Calculated properties

r²SCAN+rVV10 run on MoO2Cl2 adsorbed on Ge(100)-(2×1), with one SH and one H on each dimer, and every SH on the same side of the row, coverage 0.78 per nm², intact finished: deformation energy of the surface = 0.16 eV, deformation energy of the adsorbate = 0.50 eV, interaction energy of the deformed adsorbate and surface = -1.32 eV, nonlocal dispersion term of the adsorption energy = -0.40 eV, zero-point energy change on adsorption = 0.02 eV, highest harmonic wavenumber of the adsorbate = 1000 cm-1
r²SCAN+rVV10 run on (MeCp)PtMe3 on the bare (0001) face of Ru, coverage 0.99 × 10¹⁴ cm⁻², molecular state (remark: partly dissociated, with a bond stretched by over 18%; at best metastable, as a reacted form is lower in r2SCAN+rVV10) finished: deformation energy of the surface = 0.15 eV, deformation energy of the adsorbate = 5.59 eV, interaction energy of the deformed adsorbate and surface = -8.36 eV